DFT results

Compound & Space group & Theory & Density [g/cm³] & Mean distance to the nearest neighbour [Å] & Lattice constant b [Å] & Lattice constant c [Å] & Β of the conventional cell [°] & Mean distance from the Mg site to its 2 nearest neighbours [Å] \\
\hline
Ca2MgO2I2 & C2/m & r²SCAN & 4.004 & 2.355 & 3.994 & 8.132 & 121.9 & 1.916 \\